Calculated properties

Calculations on a vacancy–Mg defect pair (V_Si–Mg_Si) in 4H-silicon carbide with r2SCAN (remark: Mg_Si–v_Si(+2) can rearrange into a lower defect; Mg_Si–v_Si can rearrange into a lower defect; at or just beyond a band edge in HSE06) yield a trap level Et − Ev (2+/+) of -0.26 eV. With HSE06, we obtain for the (021) surface of YTi2O5 in Pmmn (ending in O (out of TiO) over O, Ti (out of TiO) and O, from the bulk band edges) an E_vac − E_CBM of 4.65 eV. With HSE06, we obtain for a Hf interstitial (Hf_i) in ordered Hf0.75Zr0.25O2 in I-42m (remark: further charges may be stable) a trap level Et − Ev (4+/2+) of 4.07 eV, a trap depth Ec − Et (4+/2+) of 2.10 eV, a trap level Et − Ev (2+/+) of 4.70 eV, a trap depth Ec − Et (2+/+) of 1.47 eV, a trap level Et − Ev (+/0) of 4.72 eV and a trap depth Ec − Et (+/0) of 1.45 eV. With HSE06, we obtain for migration of the Cu_Cd–V_Cd pair in zinc-blende cadmium telluride (-2 charge state, unpaired electrons: 1) a barrier to long-range migration in three dimensions of 1.16 eV and a highest saddle-point energy for solute jumps of 0.88 eV. With r²SCAN with HSE06 band edges, we obtain for Mg incorporated on the Al sublattice (Mg_Al) in delafossite silver aluminate in R-3m (chemical potentials set by the host's decomposition products) a ΔEf(q = 0) with the Fermi energy at the VBM of 1.83 eV and a ΔEf(q = -1) with the Fermi energy at the VBM of 1.98 eV. Calculations on the (3 1 1) surface plane of lithium zinc nitride (LiZnN) in F-43m (terminated by Li over N and, on the other side, terminated by Zn over N) with r2SCAN yield an average surface energy of 1.61 J/m2 and a mean direction-averaged surface stress (tensile positive) of -0.6 N/m. Calculations on Mg incorporated on the La sublattice (Mg_La) in AlBeLa3S7 in P63 with r²SCAN with HSE06 band edges yield an E_ZPL (electron capture, initial charge 0) of 2.36 eV, a reorganisation energy λ for electron capture by a centre of charge 0 of 0.69 eV, a mean phonon energy Eph for capture of an electron by the 0 charge state of 32 meV, a classical electron capture barrier ΔEb (initial charge 0) of 1.00 eV, an Eem (radiative e⁻ capture, initial charge 0) of 1.67 eV and an emission FWHM at 300 K for electron capture in charge state 0 of 0.47 eV. With HSE06, we obtain for the (0 0 1) surface plane of manganese selenite (MnSeO3) in P21/c (terminated by O over Se, from the bulk band edges) an E_vac − E_CBM of 1.80 eV.